DFT results

ordered Zn0.5Cd0.5Ga0.5Al1.5O4 [R3m], biaxial ε∥ = +0.75%, (0001) plane | MACE-MPA-0 (machine-learned potential) | volume per atom: 10.7 Å^3/atom
ScLuAl2O6 [P-3m1] | PBEsol | hole eff. mass (directional harmonic avg.): 1.185 mₑ
TiLi2O3 [C2/m], C2/m ordering, 39% unlike pairs | PBE | ΔE relative to the C2/c configuration: 222.0 meV/atom
TiHf2CN2 [P-3m1] | TPSS (remark: doubtful: it includes the strain energy of another functional's geometry) | E_f: -1.59 eV atom⁻¹
NbBiSr2O6 [Pmm2], cell parameters taken from Ba2BiNbO6 | PBE (remark: doubtful) | effective mass of electrons: 2.09 mₑ
PbCdAsCl [P3m1], under 4.5 GPa pressure | rev-vdW-DF2 | ΔV/V0: -11.92 %
PbSnSeTe [P4/mmm], -1.5% [001] uniaxial strain | PBEsol | average strain perpendicular to the loading direction: 0.071 %
AlGa2N3 [P3m1] | PW91 | volume per atom: 11.5 Å^3/atom